Computed values

Tl11Cd2Cs5 in #38 / r²SCAN+rVV10 / magnetic moment per atom: 0.00 μ_B/atom
TiLuSiH in #129 / DFT (r2SCAN) / magnetic moment per atom: 0.21 μ_B/atom
Li2CuTaSe4 in P-42m / r²SCAN+rVV10 / E_f: -0.94 eV/atom
Pb3Ni2Lu12 in #139 / DFT (r2SCAN) / E_f: -0.33 eV/atom
Ti2Fe5 in P6/mmm / DFT (PBE) / magnetic moment per atom: 1.08 μ_B/atom
MoAgRb2F6 in #225 / DFT (PBE) / calculated lowest direct bandgap: 0.96 eV
Co2CaSrO5 in #1 / r²SCAN+U / average volume per atom: 12.6 Å³/atom
BaNaSeF in #129 / hybrid DFT (HSE06) / calculated band-gap energy: 3.77 eV
SrScCl5 in P21/c / DFT (r2SCAN) / mass density: 2.54 g/cm³ / E_compound − E_competing phases: 34 meV/atom / atomization energy per atom: 4.35 eV/atom
FeBiTlO3Cl in #129 / r²SCAN+U+rVV10 / average volume per atom: 16.9 Å³/atom
CoMnO4H in #6 / r²SCAN+U / largest atomic magnetic moment: 2.57 μ_B / net magnetization: 0.00 T / energy advantage of parallel spin alignment over the best alternative arrangement: -7 meV per magnetic atom
O3-NaTiO2 in R-3m / r²SCAN+U+rVV10 / largest atomic magnetic moment: 0.68 μ_B / net magnetization: 0.00 T / energy advantage of parallel spin alignment over the best alternative arrangement: -17 meV per magnetic atom
NaBC2O6 in C2221 / DFT (r2SCAN) / mass density: 2.20 g/cm³ / E_compound − E_competing phases: 5 meV/atom / atomization energy per atom: 5.77 eV/atom
AgPt5As in #123 / DFT (r2SCAN) / mass density: 16.98 g/cm³ / E_compound − E_competing phases: 46 meV/atom / atomization energy per atom: 4.99 eV/atom / DOS at EF: 0.64 per eV per atom
KNaCaSn in P-3m1 / DFT (r2SCAN) / E_f: -0.35 eV/atom
AuBiSCl2 in #63, spin polarization neglected / HSE06+D3 / calculated lowest direct bandgap: 2.26 eV / mass density: 7.23 g/cm³
CoNb2B2H in #127 / DFT (r2SCAN) / bulk modulus B: 260 GPa
Gd2CO in R-3m / DFT (PBE) / E_f: -1.62 eV/atom
AuAgZr6(100) slab in #200 / DFT (r2SCAN) / surface formation energy: 1.81 J/m²
Sn2Bi2Te5 in #156 / hybrid DFT (HSE06) / calculated lowest direct bandgap: 0.06 eV
Ca2Au3Zn14 in R3m / DFT (r2SCAN) / E_f: -0.30 eV/atom
MoAlBeO4 in #62 / r²SCAN+U / bulk modulus B: 218 GPa
Fe2Mn3NaS6 in #5 / DFT (r2SCAN) / calculated band-gap energy: 0.00 eV
CaO6 in #68 / DFT (r2SCAN) / mass density: 2.65 g/cm³ / atomization energy per atom: 3.44 eV/atom